Rb2O2 (dirubidium peroxide) (Immm, #71); r2SCAN shifted to the HSE06 gap; energy at which direct absorption first reaches 1 per micrometre: 3.85 eV; theoretical absorption onset energy minus bandgap: 0.45 eV; energy at which direct absorption first reaches 10 per micrometre: 4.91 eV; direct-transition absorption coefficient α(589 nm): 0.00 per μm; ideal solar conversion efficiency of a 0.5 micron thick PV cell without phonon-assisted absorption: 0.6 %
F6LuTi (Immm, #71); r2SCAN+U shifted to the HSE06 gap; energy at which direct absorption first reaches 1 per micrometre: 3.36 eV; theoretical absorption onset energy minus bandgap: 0.24 eV; energy at which direct absorption first reaches 10 per micrometre: 7.01 eV; direct-transition absorption coefficient α(589 nm): 0.00 per μm; ideal solar conversion efficiency of a 0.5 micron thick PV cell without phonon-assisted absorption: 0.5 %
AtCs3O4 (Imm2, #44); r2SCAN+rVV10 shifted to the HSE06 gap; energy at which direct absorption first reaches 1 per micrometre: 3.31 eV; theoretical absorption onset energy minus bandgap: 0.15 eV; energy at which direct absorption first reaches 10 per micrometre: 4.09 eV; direct-transition absorption coefficient α(589 nm): 0.00 per μm; ideal solar conversion efficiency of a 0.5 micron thick PV cell without phonon-assisted absorption: 2.2 %
C12H16FNO4 (P-1); r2SCAN+rVV10 shifted to the HSE06 gap; energy at which direct absorption first reaches 1 per micrometre: 4.71 eV; theoretical absorption onset energy minus bandgap: 0.00 eV; energy at which direct absorption first reaches 10 per micrometre: 4.79 eV; direct-transition absorption coefficient α(589 nm): 0.00 per μm; ideal solar conversion efficiency of a 0.5 micron thick PV cell without phonon-assisted absorption: 0.0 %
(N2H6)Br2·2H2O (P21/c, #14); r2SCAN+rVV10 shifted to the HSE06 gap; energy at which direct absorption first reaches 1 per micrometre: 5.87 eV; theoretical absorption onset energy minus bandgap: 0.02 eV; energy at which direct absorption first reaches 10 per micrometre: 6.29 eV; direct-transition absorption coefficient α(589 nm): 0.00 per μm; ideal solar conversion efficiency of a 0.5 micron thick PV cell without phonon-assisted absorption: 0.0 %
C6H12Br2N4NiO2 (P21/c, #14); r2SCAN+rVV10 shifted to the HSE06 gap; energy at which direct absorption first reaches 1 per micrometre: 4.54 eV; theoretical absorption onset energy minus bandgap: 0.00 eV; energy at which direct absorption first reaches 10 per micrometre: 6.01 eV; direct-transition absorption coefficient α(589 nm): 0.00 per μm; ideal solar conversion efficiency of a 0.5 micron thick PV cell without phonon-assisted absorption: 0.0 %
LiAt (lithium astatide) (P63mc, #186); r2SCAN+rVV10 shifted to the HSE06 gap; energy at which direct absorption first reaches 1 per micrometre: 4.13 eV; theoretical absorption onset energy minus bandgap: 0.02 eV; energy at which direct absorption first reaches 10 per micrometre: 4.97 eV; direct-transition absorption coefficient α(589 nm): 0.00 per μm; ideal solar conversion efficiency of a 0.5 micron thick PV cell without phonon-assisted absorption: 0.0 %
At2BrGd (C2/m, #12); r2SCAN+rVV10 shifted to the HSE06 gap; energy at which direct absorption first reaches 1 per micrometre: 3.36 eV; theoretical absorption onset energy minus bandgap: 0.27 eV; energy at which direct absorption first reaches 10 per micrometre: 4.27 eV; direct-transition absorption coefficient α(589 nm): 0.00 per μm; ideal solar conversion efficiency of a 0.5 micron thick PV cell without phonon-assisted absorption: 1.9 %
Br8Ge3Sn (R-3m, #166); r2SCAN+rVV10 shifted to the HSE06 gap; energy at which direct absorption first reaches 1 per micrometre: 3.07 eV; theoretical absorption onset energy minus bandgap: 0.43 eV; energy at which direct absorption first reaches 10 per micrometre: 3.78 eV; direct-transition absorption coefficient α(589 nm): 0.00 per μm; ideal solar conversion efficiency of a 0.5 micron thick PV cell without phonon-assisted absorption: 4.5 %
ZnCN3H6I3 (P1, #1); r2SCAN+rVV10 shifted to the HSE06 gap; energy at which direct absorption first reaches 1 per micrometre: 4.00 eV; theoretical absorption onset energy minus bandgap: 0.32 eV; energy at which direct absorption first reaches 10 per micrometre: 5.04 eV; direct-transition absorption coefficient α(589 nm): 0.00 per μm; ideal solar conversion efficiency of a 0.5 micron thick PV cell without phonon-assisted absorption: 0.2 %
CuLaO8W2 (P-1, #2); r2SCAN shifted to the HSE06 gap; energy at which direct absorption first reaches 1 per micrometre: 2.86 eV; theoretical absorption onset energy minus bandgap: 0.20 eV; energy at which direct absorption first reaches 10 per micrometre: 3.28 eV; direct-transition absorption coefficient α(589 nm): 0.00 per μm; ideal solar conversion efficiency of a 0.5 micron thick PV cell without phonon-assisted absorption: 5.5 %
CaMg2MoN4 (Pmn21, #31); r2SCAN shifted to the HSE06 gap; energy at which direct absorption first reaches 1 per micrometre: 4.29 eV; theoretical absorption onset energy minus bandgap: 0.16 eV; energy at which direct absorption first reaches 10 per micrometre: 4.31 eV; direct-transition absorption coefficient α(589 nm): 0.00 per μm; ideal solar conversion efficiency of a 0.5 micron thick PV cell without phonon-assisted absorption: 0.0 %
alpha-quartz beryllium difluoride (P3121, #152); r2SCAN shifted to the HSE06 gap; energy at which direct absorption first reaches 1 per micrometre: 11.44 eV; theoretical absorption onset energy minus bandgap: 0.53 eV; energy at which direct absorption first reaches 10 per micrometre: 11.75 eV; direct-transition absorption coefficient α(589 nm): 0.00 per μm; ideal solar conversion efficiency of a 0.5 micron thick PV cell without phonon-assisted absorption: 0.0 %
CrF6Li2Mn (P1, #1); r2SCAN+U shifted to the HSE06 gap; energy at which direct absorption first reaches 1 per micrometre: 5.47 eV; theoretical absorption onset energy minus bandgap: 1.48 eV; energy at which direct absorption first reaches 10 per micrometre: 8.38 eV; direct-transition absorption coefficient α(589 nm): 0.00 per μm; ideal solar conversion efficiency of a 0.5 micron thick PV cell without phonon-assisted absorption: 0.0 %
C5H9FN2O3 (P212121); r2SCAN+rVV10 shifted to the HSE06 gap; energy at which direct absorption first reaches 1 per micrometre: 6.53 eV; theoretical absorption onset energy minus bandgap: 0.22 eV; energy at which direct absorption first reaches 10 per micrometre: 7.08 eV; direct-transition absorption coefficient α(589 nm): 0.00 per μm; ideal solar conversion efficiency of a 0.5 micron thick PV cell without phonon-assisted absorption: 0.0 %
AgLiO8Tc2 (P-3m1, #164); r2SCAN shifted to the HSE06 gap; energy at which direct absorption first reaches 1 per micrometre: 3.65 eV; theoretical absorption onset energy minus bandgap: 0.09 eV; energy at which direct absorption first reaches 10 per micrometre: 3.75 eV; direct-transition absorption coefficient α(589 nm): 0.00 per μm; ideal solar conversion efficiency of a 0.5 micron thick PV cell without phonon-assisted absorption: 0.8 %
La2Ti2O7 (lanthanum dititanate) (C2/m, #12); r2SCAN shifted to the HSE06 gap; energy at which direct absorption first reaches 1 per micrometre: 5.83 eV; theoretical absorption onset energy minus bandgap: 0.06 eV; energy at which direct absorption first reaches 10 per micrometre: 5.95 eV; direct-transition absorption coefficient α(589 nm): 0.00 per μm; ideal solar conversion efficiency of a 0.5 micron thick PV cell without phonon-assisted absorption: 0.0 %
F4FrMo (P4/mbm, #127); r2SCAN+U shifted to the HSE06 gap; energy at which direct absorption first reaches 1 per micrometre: 4.81 eV; theoretical absorption onset energy minus bandgap: 1.18 eV; energy at which direct absorption first reaches 10 per micrometre: 4.86 eV; direct-transition absorption coefficient α(589 nm): 0.00 per μm; ideal solar conversion efficiency of a 0.5 micron thick PV cell without phonon-assisted absorption: 0.0 %
KAgYBr5 (C2/c); r2SCAN+rVV10 shifted to the HSE06 gap; energy at which direct absorption first reaches 1 per micrometre: 4.54 eV; theoretical absorption onset energy minus bandgap: 0.18 eV; energy at which direct absorption first reaches 10 per micrometre: 4.81 eV; direct-transition absorption coefficient α(589 nm): 0.00 per μm; ideal solar conversion efficiency of a 0.5 micron thick PV cell without phonon-assisted absorption: 0.0 %
RbNa2AsS4 (I-42m); r2SCAN+rVV10 shifted to the HSE06 gap; energy at which direct absorption first reaches 1 per micrometre: 3.83 eV; theoretical absorption onset energy minus bandgap: 0.62 eV; energy at which direct absorption first reaches 10 per micrometre: 4.34 eV; direct-transition absorption coefficient α(589 nm): 0.00 per μm; ideal solar conversion efficiency of a 0.5 micron thick PV cell without phonon-assisted absorption: 0.6 %
NaAg2SbCl6 (R3); r2SCAN+rVV10 shifted to the HSE06 gap; energy at which direct absorption first reaches 1 per micrometre: 4.21 eV; theoretical absorption onset energy minus bandgap: 0.13 eV; energy at which direct absorption first reaches 10 per micrometre: 4.37 eV; direct-transition absorption coefficient α(589 nm): 0.00 per μm; ideal solar conversion efficiency of a 0.5 micron thick PV cell without phonon-assisted absorption: 0.0 %
CuO14S2Te2Y2 (P-1, #2); r2SCAN shifted to the HSE06 gap; energy at which direct absorption first reaches 1 per micrometre: 4.69 eV; theoretical absorption onset energy minus bandgap: 0.34 eV; energy at which direct absorption first reaches 10 per micrometre: 6.55 eV; direct-transition absorption coefficient α(589 nm): 0.00 per μm; ideal solar conversion efficiency of a 0.5 micron thick PV cell without phonon-assisted absorption: 0.0 %
Cl6FeK2Mn (I4/m, #87); r2SCAN+U shifted to the HSE06 gap; energy at which direct absorption first reaches 1 per micrometre: 4.18 eV; theoretical absorption onset energy minus bandgap: 0.53 eV; energy at which direct absorption first reaches 10 per micrometre: 4.93 eV; direct-transition absorption coefficient α(589 nm): 0.00 per μm; ideal solar conversion efficiency of a 0.5 micron thick PV cell without phonon-assisted absorption: 0.0 %
C13H12O6 (P21, #4); r2SCAN+rVV10 shifted to the HSE06 gap; energy at which direct absorption first reaches 1 per micrometre: 5.47 eV; theoretical absorption onset energy minus bandgap: 0.43 eV; energy at which direct absorption first reaches 10 per micrometre: 5.53 eV; direct-transition absorption coefficient α(589 nm): 0.00 per μm; ideal solar conversion efficiency of a 0.5 micron thick PV cell without phonon-assisted absorption: 0.0 %